Zr3Ni8Ga [R3m] / r2SCAN / 4p-projected electron count per Ga site in the occupied bands: 2.6 / barycentre of the filled part of the Ga 4p band referenced to the Fermi energy: -3.74 eV
Al5La2O24Sr6Ta3 [R-3m] / r2SCAN / 5d-projected electron count per Ta site in the occupied bands: 2.4 / VBM-referenced center of mass of the occupied Ta 5d partial DOS: -4.10 eV / 2p-projected electron count per O site in the occupied bands: 5.1 / VBM-referenced center of mass of the occupied O 2p partial DOS: -2.45 eV
Ni3PtSi4Zr2 [P-4m2] / r2SCAN / 3p-projected electron count per Si site in the occupied bands: 3.0 / barycentre of the filled part of the Si 3p band referenced to the Fermi energy: -4.57 eV
Mn3NiSc2 [P6_3/mmc] / r2SCAN / 3d-projected electron count per Sc site in the occupied bands: 2.0 / barycentre of the filled part of the Sc 3d band referenced to the Fermi energy: -1.65 eV / 3d-projected electron count per Mn site in the occupied bands: 5.7 / barycentre of the filled part of the Mn 3d band referenced to the Fermi energy: -2.97 eV / 3d-projected electron count per Ni site in the occupied bands: 8.8 / barycentre of the filled part of the Ni 3d band referenced to the Fermi energy: -2.22 eV
FeSe2V [P2_1/c] / r2SCAN+rVV10 / 3d-projected electron count per Fe site in the occupied bands: 6.6 / VBM-referenced center of mass of the occupied Fe 3d partial DOS: -3.24 eV / 3d-projected electron count per V site in the occupied bands: 3.9 / VBM-referenced center of mass of the occupied V 3d partial DOS: -2.04 eV / 4p-projected electron count per Se site in the occupied bands: 4.6 / VBM-referenced center of mass of the occupied Se 4p partial DOS: -3.74 eV
Cs2H4O20P6U3 [C2/m] / r2SCAN+U / 1s-projected electron count per H site in the occupied bands: 1.1 / VBM-referenced center of mass of the occupied H 1s partial DOS: -5.60 eV / 3p-projected electron count per P site in the occupied bands: 1.3 / VBM-referenced center of mass of the occupied P 3p partial DOS: -6.75 eV / 2p-projected electron count per O site in the occupied bands: 4.9 / VBM-referenced center of mass of the occupied O 2p partial DOS: -4.16 eV
GaIn5S6 [P2_1/m] / r2SCAN / 5s-projected electron count per In site in the occupied bands: 1.0 / VBM-referenced center of mass of the occupied In 5s partial DOS: -5.73 eV / 5p-projected electron count per In site in the occupied bands: 1.6 / 4s-projected electron count per Ga site in the occupied bands: 1.9 / VBM-referenced center of mass of the occupied Ga 4s partial DOS: -3.55 eV / 4p-projected electron count per Ga site in the occupied bands: 1.0
BaCeUS6 [P-31c] / r2SCAN+rVV10 / 5p-projected electron count per Ba site in the occupied bands: 6.0 / VBM-referenced center of mass of the occupied Ba 5p partial DOS: -12.05 eV / 5d-projected electron count per Ce site in the occupied bands: 2.1 / 4f-projected electron count per Ce site in the occupied bands: 1.0 / VBM-referenced center of mass of the occupied Ce 4f partial DOS: -0.72 eV / 6d-projected electron count per U site in the occupied bands: 2.9
C3H6KO7P [P2_12_12_1] / r2SCAN+rVV10 / 3p-projected electron count per P site in the occupied bands: 1.1 / VBM-referenced center of mass of the occupied P 3p partial DOS: -5.51 eV / 2p-projected electron count per O site in the occupied bands: 4.9 / VBM-referenced center of mass of the occupied O 2p partial DOS: -3.39 eV
Sc2PdCu2 [P4/mbm] / r2SCAN / 3d-projected electron count per Sc site in the occupied bands: 1.8 / barycentre of the filled part of the Sc 3d band referenced to the Fermi energy: -2.13 eV / 4d-projected electron count per Pd site in the occupied bands: 9.4 / barycentre of the filled part of the Pd 4d band referenced to the Fermi energy: -2.98 eV / 3d-projected electron count per Cu site in the occupied bands: 9.7 / barycentre of the filled part of the Cu 3d band referenced to the Fermi energy: -3.62 eV
Bi2S6Sn3 [C2/m] / r2SCAN+rVV10 / 3p-projected electron count per S site in the occupied bands: 4.6 / VBM-referenced center of mass of the occupied S 3p partial DOS: -3.42 eV
Ni7Cu4Zn [P-1] / r2SCAN / 3d-projected electron count per Ni site in the occupied bands: 8.9 / barycentre of the filled part of the Ni 3d band referenced to the Fermi energy: -1.84 eV / 3d-projected electron count per Cu site in the occupied bands: 9.8 / barycentre of the filled part of the Cu 3d band referenced to the Fermi energy: -3.07 eV / 3d-projected electron count per Zn site in the occupied bands: 10 / barycentre of the filled part of the Zn 3d band referenced to the Fermi energy: -7.45 eV
B2Na3O6Pr [P2_1/c] / r2SCAN / 5d-projected electron count per Pr site in the occupied bands: 1.2 / VBM-referenced center of mass of the occupied Pr 5d partial DOS: -2.75 eV / 2p-projected electron count per B site in the occupied bands: 1.1 / VBM-referenced center of mass of the occupied B 2p partial DOS: -3.91 eV / 2p-projected electron count per O site in the occupied bands: 5.0 / VBM-referenced center of mass of the occupied O 2p partial DOS: -2.22 eV
SSb4Te2 [R-3m] / r2SCAN+rVV10 / 5p-projected electron count per Te site in the occupied bands: 4.2 / barycentre of the filled part of the Te 5p band referenced to the Fermi energy: -3.36 eV / 3p-projected electron count per S site in the occupied bands: 4.6 / barycentre of the filled part of the S 3p band referenced to the Fermi energy: -3.87 eV
AlNiTi2 [P4/mmm] / r2SCAN / 3d-projected electron count per Ti site in the occupied bands: 3.0 / barycentre of the filled part of the Ti 3d band referenced to the Fermi energy: -1.78 eV / 3d-projected electron count per Ni site in the occupied bands: 8.8 / barycentre of the filled part of the Ni 3d band referenced to the Fermi energy: -2.38 eV / 3p-projected electron count per Al site in the occupied bands: 2.5 / barycentre of the filled part of the Al 3p band referenced to the Fermi energy: -3.10 eV
Co6Ge6Zr [Immm] / r2SCAN / 4d-projected electron count per Zr site in the occupied bands: 3.3 / barycentre of the filled part of the Zr 4d band referenced to the Fermi energy: -3.14 eV / 3d-projected electron count per Co site in the occupied bands: 8.0 / barycentre of the filled part of the Co 3d band referenced to the Fermi energy: -1.84 eV / 4s-projected electron count per Ge site in the occupied bands: 1.4 / barycentre of the filled part of the Ge 4s band referenced to the Fermi energy: -9.37 eV